Calculated properties

Compound, Case, Method, Remark, Result
thermal ALD of WSi2 on Si-terminated tetragonal WSi2(112) using WF6 and then SiH4, "doses: 10 Pa for 2 s then 100 Pa for 10 s, with 5 s purges", a mean-field microkinetic model on optB88-vdW//rev-vdW-DF2 (worse than guessing on published processes), "this model missed its lab check; some by-products' volatility is assumed; saturation is unsure, as dense layers rebuild the surface; self-limited growth, off the film's composition", "net GPC (Si, 300 °C) 0.24 atoms/nm²; net GPC (W, 300 °C) 2.7 atoms/nm²"
TiF4/purge/SiH4/purge/H2/purge thermal ALD cycle for TiSi2 on C54-TiSi2(111) (Si-terminated), "doses: 10 Pa for 2 s then 100 Pa for 10 s then 100 Pa for 10 s, with 5 s purges", a mean-field microkinetic model on RPBE//rev-vdW-DF2 (worse than guessing on published processes), "this model missed its lab check; some by-products' volatility is assumed; saturation is unsure, as dense layers rebuild the surface; no growth of TiSi2; that may be false, as this functional puts deposition too far uphill", "net GPC (Si, 100 °C) 0.00 atoms/nm²; net GPC (Ti, 100 °C) 0.00 atoms/nm²; net GPC (Si, 200 °C) 0.00 atoms/nm²; net GPC (Ti, 200 °C) 0.00 atoms/nm²; net GPC (Si, 300 °C) 0.00 atoms/nm²; net GPC (Ti, 300 °C) 0.00 atoms/nm²"
"thermal ALD of TaSi2 on Si-terminated TaSi2(10-12) from Ta(CH3O)5, then SiCl4, then H2", "doses: 10 Pa for 2 s then 100 Pa for 10 s then 100 Pa for 10 s, with 5 s purges", a mean-field microkinetic model on r2SCAN+rVV10//rev-vdW-DF2 (worse than guessing on published processes), "this model missed its lab check; growth from the precursor alone may be false; the model has no sink for the precursor's carbon, so any that stays limits growth; saturation is unsure, as dense layers rebuild the surface; no growth of TaSi2, with solid SiO2 favoured; that may be false, as this functional puts deposition too far uphill", "net GPC (Si, 300 °C) 0.00 atoms/nm²; net GPC (Ta, 300 °C) 0.00 atoms/nm²"